DFT results

According to r²SCAN, GaAs in P42/mnm (+3.6% biaxial strain in the (001) plane) has a calculated electronic band gap of 0.47 eV. In the lab, unstrained GaAs (sphalerite, F-43m) shows a band gap of 1.43 eV (at Γ).

According to evGW0@r²SCAN, KLiCdSe2 (potassium lithium cadmium selenide) in I-4m2 (on the lattice of KLiMgSe2) has a calculated electronic band gap of 2.88 eV.

At the HSE level, CaP2 (calcium phosphide) in P21/m (on the lattice of CaAs2) shows a calculated electronic band gap of 0.00 eV.

According to HSE, WNb3C4 in P-6m2 has a calculated electronic band gap of 0.00 eV.

At the vdW-DF-cx level, CaMgGe in Pnma (on the lattice of CaMgSi) shows a calculated electronic band gap of 0.00 eV.

According to r²SCAN+rVV10, Rh2CuSi (rhodium copper silicide) in Fm-3m has a calculated electronic band gap of 0.00 eV.

At the evGW0@r²SCAN level, RbBa2TaO5 (rubidium barium tantalum oxide) in Immm shows a calculated electronic band gap of 4.80 eV.

According to LDA (VWN), Bi2S2Se in R-3m (-0.8% uniaxial strain along [1-100]) has a calculated electronic band gap of 0.67 eV.